Within DD-r2SCAN, the N_C–Cl_C center in 4H-carborundum (P63mc, hexagonal) (in its lowest form at each charge) (remark: not checked against measurements) is found to have a lowest principal value of the force dipole tensor at defect charge q = 0 (positive when it dilates the crystal) of 9.5 eV, a second-largest principal component of the elastic dipole tensor for charge state 0 (positive if the defect expands the lattice) of 16.1 eV and a largest principal value of the elastic dipole tensor in charge state 0 (positive for lattice expansion) of 33.5 eV.

Within DFT-HSE06, the H_i–Sc_Hf center in o-hafnium dioxide (Pca21, orthorhombic) (in its lowest form at each charge) (remark: not checked against measurements) is found to have a lowest principal value of the force dipole tensor at defect charge q = 0 (positive when it dilates the crystal) of -0.4 eV, a second-largest principal component of the elastic dipole tensor for charge state 0 (positive if the defect expands the lattice) of 2.5 eV and a largest principal value of the elastic dipole tensor in charge state 0 (positive for lattice expansion) of 4.7 eV.